Simulation summary

HSE predicts that HfO2 with the monoclinic P21/c structure and dual cation substitution by Gd (3.12%) and Nb (3.12%) (zero stress, one Hf30GdNbO64 special quasirandom structure (SQS)) has a direction-averaged clamped-strain static permittivity of 17.5, a lowest principal static dielectric constant at constant strain of 14.6, an intermediate principal static dielectric constant (strain-clamped) of 18.1 and a greatest principal value of the static relative permittivity tensor at zero strain change of 19.9. r2SCAN+rVV10 with PBEsol's Born charges and ε∞ predicts that Hf-doped rutile TiO2 (1 Hf replacing Ti in 16 formula units) (stress-free, space group Fmmm, the ideal rutile cell's axes a ≤ b, single domain at 0 K and fixed strain) (remark: this method missed its lab check; a very soft mode makes the permittivity uncertain along one axis; functionals disagree over twofold along one direction; functionals disagree on whether it's polar; undoped rutile TiO2 comes out much too soft) has a Tr(ε_static)/3 of 840, a zero-frequency relative permittivity along a of 700, a static dielectric constant along b of 700 and a static permittivity parallel to the c axis of 1120. r2SCAN+rVV10 gives HfO2 in the tetragonal P42/nmc phase with 6.25% lanthanum and 3.12% molybdenum substitution on the cation sublattice (zero stress, one Hf29La2MoO64 special quasirandom structure (SQS)) (remark: this method missed its lab check; the tetragonal cell is distorted, and is tetragonal only on average) a direction-averaged clamped-strain static permittivity of 35.3, a lowest principal static dielectric constant at constant strain of 22.6, an intermediate principal static dielectric constant (strain-clamped) of 36.2 and a greatest principal value of the static relative permittivity tensor at zero strain change of 47.2. LDA predicts that Sn-doped m-ZrO2 (P21/c), 18.8 cat% Sn (zero stress, one Zr26Sn6O64 special quasirandom structure (SQS)) has a direction-averaged clamped-strain static permittivity of 19.4, a lowest principal static dielectric constant at constant strain of 15.8, an intermediate principal static dielectric constant (strain-clamped) of 19.7 and a greatest principal value of the static relative permittivity tensor at zero strain change of 22.6. r²SCAN predicts that polar o-HfO2 with 3.12% of the cations replaced by Sr and 1.56% of the O sites left vacant as compensation ((001) film, biaxial strain ε = 0%, one quasi-random cation arrangement in a Hf31SrO63 cell) (remark: not checked against measurements) has a direction-averaged clamped-strain static permittivity of 21.8, a clamped out-of-plane dielectric constant of the film (static) of 22.7, a one third of the trace of the optical dielectric tensor of 4.65, a static k value along the long a-axis at fixed strain of 19.5, a clamped static relative permittivity along b of 23.1 and a polar-axis (c) static dielectric constant, strain-clamped of 22.7. LDA predicts that ZrO2:Gd (6.25 cat%) in the monoclinic P21/c phase with compensating V_O on 1.56% of sites (zero stress, one Zr30Gd2O63 special quasirandom structure (SQS)) has a direction-averaged clamped-strain static permittivity of 19.1, a lowest principal static dielectric constant at constant strain of 16.1, an intermediate principal static dielectric constant (strain-clamped) of 19.7 and a greatest principal value of the static relative permittivity tensor at zero strain change of 21.6. GGA-PBEsol predicts that monoclinic (P21/c) HfO2 with Ce on 6.25% of the cation sites (clamped to the polar phase's (001) plane at -3% biaxial strain, in its own lowest orientation, one quasi-random Hf30Ce2O64 cell) (remark: not checked against measurements) has a direction-averaged clamped-strain static permittivity of 18.1, an out-of-plane static dielectric constant (constant strain, long axis parallel to the film normal, twofold axis perpendicular to it) of 15.8, a one third of the trace of the optical dielectric tensor of 5.16, a lowest principal static dielectric constant at constant strain of 15.5, an intermediate principal static dielectric constant (strain-clamped) of 18.7 and a greatest principal value of the static relative permittivity tensor at zero strain change of 20.2. GGA-PBEsol predicts that monoclinic (P21/c) ZrO2 with N on 3.12% of the anion sites and H on 3.12% of the anion sites (fully relaxed Zr32O60N2H2 supercell) has a direction-averaged clamped-strain static permittivity of 20.3, a lowest principal static dielectric constant at constant strain of 17.2, an intermediate principal static dielectric constant (strain-clamped) of 21.4 and a greatest principal value of the static relative permittivity tensor at zero strain change of 22.4. r2SCAN+rVV10 gives Pca2_1 ZrO2:Y with 6.25% Y on the cation sublattice and 1.56% compensating plus 3.12% uncompensated V_O on the O sublattice (zero stress, one Zr30Y2O61 special quasirandom structure (SQS)) (remark: not checked against measurements) a direction-averaged clamped-strain static permittivity of 25.7, a one third of the trace of the optical dielectric tensor of 5.39, a static k value along the long a-axis at fixed strain of 21.8, a clamped static relative permittivity along b of 26.7 and a polar-axis (c) static dielectric constant, strain-clamped of 28.5. HSE gives ZrO2 with the monoclinic P21/c structure and dual cation substitution by Ga (6.25%) and Nb (6.25%) (zero stress, one Zr28Ga2Nb2O64 special quasirandom structure (SQS)) a direction-averaged clamped-strain static permittivity of 20.3, a lowest principal static dielectric constant at constant strain of 16.8, an intermediate principal static dielectric constant (strain-clamped) of 21.2 and a greatest principal value of the static relative permittivity tensor at zero strain change of 23.0. HSE gives polar o-Hf0.5Zr0.5O2 with 3.12% of the cations replaced by Pb and 1.56% of the O sites left vacant as compensation (zero stress, one Zr16Hf15PbO63 special quasirandom structure (SQS)) a direction-averaged clamped-strain static permittivity of 23.3, a static k value along the long a-axis at fixed strain of 20.5, a clamped static relative permittivity along b of 24.5 and a polar-axis (c) static dielectric constant, strain-clamped of 25.0. HSE gives HfO2 in the polar orthorhombic Pca2_1 structure with La replacing 6.25% and Si replacing 3.12% of the cations, charge-balanced by vacancies on 1.56% of the O sites (zero stress, one Hf29La2SiO63 special quasirandom structure (SQS)) (remark: a more distorted form of the stress-free polar phase is lower) a direction-averaged clamped-strain static permittivity of 22.5, a static k value along the long a-axis at fixed strain of 19.0, a clamped static relative permittivity along b of 24.5 and a polar-axis (c) static dielectric constant, strain-clamped of 23.9. GGA-PBEsol predicts that rutile TiO2 with 1 Y for Ti and 1 F for O in 16 formula units (lowest arrangement found, stress-free, space group Cm, the ideal rutile cell's axes a ≤ b, single domain at 0 K and fixed strain) (remark: the same calculation in r2SCAN+rVV10 missed its lab check; the rutile cell can't hold a distortion that may lower it; a very soft mode makes the permittivity uncertain along one axis; functionals disagree on how polar it is; the cell is polar, so this may be a frozen ferroelectric's response; undoped rutile TiO2 comes out much too soft) has a Tr(ε_static)/3 of 560, a zero-frequency relative permittivity along a of 610, a static dielectric constant along b of 610 and a static permittivity parallel to the c axis of 474. LDA gives tetragonal P42/nmc HfO2 with Si substituting 6.25% of the cations (film constrained in plane to the (001) net of the polar phase, biaxially strained by 0%, own lowest-energy orientation, alloy modeled by one Hf30Si2O64 SQS) (remark: the same calculation in r2SCAN+rVV10 missed its lab check; the tetragonal cell is distorted, and is tetragonal only on average) a direction-averaged clamped-strain static permittivity of 28.3, a static relative permittivity perpendicular to the film plane, strain held fixed, 4-fold axis lying in the plane of 32.6, a lowest principal static dielectric constant at constant strain of 18.9, an intermediate principal static dielectric constant (strain-clamped) of 30.3 and a greatest principal value of the static relative permittivity tensor at zero strain change of 35.7. r2SCAN+rVV10 gives the polar Pca2₁ phase of Hf0.5Zr0.5O2 with 12.5 cat.% Ce ((001) film, biaxial strain ε = 0%, one quasi-random cation arrangement in a Hf14Zr14Ce4O64 cell) (remark: not checked against measurements) a direction-averaged clamped-strain static permittivity of 25.5, a clamped out-of-plane dielectric constant of the film (static) of 27.7, a one third of the trace of the optical dielectric tensor of 5.17, a static k value along the long a-axis at fixed strain of 22.0, a clamped static relative permittivity along b of 26.8 and a polar-axis (c) static dielectric constant, strain-clamped of 27.7. r2SCAN+rVV10 gives monoclinic (P21/c) ZrO2 with Y on 6.25% of the cation sites and compensating vacancies on 1.56% of the O sites (clamped to the polar phase's (001) plane at +2% biaxial strain, in its own lowest orientation, one quasi-random Zr30Y2O63 cell) (remark: not checked against measurements) a direction-averaged clamped-strain static permittivity of 19.2, a strain-clamped static permittivity along the film normal, with both the long axis and the twofold axis in the plane of the film of 21.5, a one third of the trace of the optical dielectric tensor of 4.76, a lowest principal static dielectric constant at constant strain of 16.6, an intermediate principal static dielectric constant (strain-clamped) of 19.6 and a greatest principal value of the static relative permittivity tensor at zero strain change of 21.5. GGA-PBEsol predicts that polar orthorhombic HfO2 (S.G. 29, Pca21), 3.12% O site vacancies, uncompensated (Hf32O62 cell, film with (001) orientation at 0% equibiaxial strain) (remark: not checked against measurements) has a direction-averaged clamped-strain static permittivity of 22.5, a clamped out-of-plane dielectric constant of the film (static) of 22.4, a one third of the trace of the optical dielectric tensor of 5.54, a static k value along the long a-axis at fixed strain of 20.3, a clamped static relative permittivity along b of 24.9 and a polar-axis (c) static dielectric constant, strain-clamped of 22.4. r2SCAN+rVV10 gives Ca-doped, O-deficient tetragonal Hf0.5Zr0.5O2 (P42/nmc) with Ca on 6.25% of cation sites and compensating vacancies on 3.12% of O sites (film constrained in plane to the (111) net of the polar phase, biaxially strained by 0%, own lowest-energy orientation, alloy modeled by one Hf15Zr15Ca2O62 SQS) (remark: this method missed its lab check; the tetragonal cell is distorted, and is tetragonal only on average) a direction-averaged clamped-strain static permittivity of 37.9, a clamped out-of-plane static dielectric constant, with the fourfold axis tilted about 55° from the normal of 31.4, a lowest principal static dielectric constant at constant strain of 27.0, an intermediate principal static dielectric constant (strain-clamped) of 32.8 and a greatest principal value of the static relative permittivity tensor at zero strain change of 53.7. GGA-PBEsol gives HfO2 in the polar orthorhombic Pca2_1 structure with Al replacing 12.5% and Ti replacing 6.25% of the cations, charge-balanced by vacancies on 3.12% of the O sites (zero stress, one Hf26Al4Ti2O62 special quasirandom structure (SQS)) (remark: the polar phase is strongly distorted) a direction-averaged clamped-strain static permittivity of 27.9, a static k value along the long a-axis at fixed strain of 20.4, a clamped static relative permittivity along b of 27.5 and a polar-axis (c) static dielectric constant, strain-clamped of 35.7. HSE predicts that HfO2:Fe (12.5 cat%) in the monoclinic P21/c phase with compensating V_O on 3.12% of sites (zero stress, one Hf28Fe4O62 special quasirandom structure (SQS)) has a direction-averaged clamped-strain static permittivity of 17.2, a lowest principal static dielectric constant at constant strain of 15.1, an intermediate principal static dielectric constant (strain-clamped) of 17.5 and a greatest principal value of the static relative permittivity tensor at zero strain change of 19.0. LDA predicts that monoclinic (P21/c) Hf0.5Zr0.5O2 with Mn on 6.25% of the cation sites and compensating vacancies on 3.12% of the O sites (stress-free, one quasi-random Hf15Zr15Mn2O62 cell) has a direction-averaged clamped-strain static permittivity of 18.2, a lowest principal static dielectric constant at constant strain of 15.4, an intermediate principal static dielectric constant (strain-clamped) of 18.9 and a greatest principal value of the static relative permittivity tensor at zero strain change of 20.2. GGA-PBEsol gives ZrO2 with the monoclinic P21/c structure and dual cation substitution by Sr (3.12%) and W (3.12%) (zero stress, one Zr30SrWO64 special quasirandom structure (SQS)) a direction-averaged clamped-strain static permittivity of 21.5, a lowest principal static dielectric constant at constant strain of 17.4, an intermediate principal static dielectric constant (strain-clamped) of 22.6 and a greatest principal value of the static relative permittivity tensor at zero strain change of 24.6. r²SCAN gives HfO2:Dy (12.5 cat%) in the monoclinic P21/c phase with compensating V_O on 3.12% of sites (zero stress, one Hf28Dy4O62 special quasirandom structure (SQS)) a direction-averaged clamped-strain static permittivity of 17.6, a lowest principal static dielectric constant at constant strain of 15.2, an intermediate principal static dielectric constant (strain-clamped) of 18.0 and a greatest principal value of the static relative permittivity tensor at zero strain change of 19.6. HSE gives polar o-Hf0.5Zr0.5O2 with 12.5% of the cations replaced by Y and 3.12% of the O sites left vacant as compensation (zero stress, one Hf14Zr14Y4O62 special quasirandom structure (SQS)) a direction-averaged clamped-strain static permittivity of 24.2, a static k value along the long a-axis at fixed strain of 20.1, a clamped static relative permittivity along b of 23.9 and a polar-axis (c) static dielectric constant, strain-clamped of 28.4.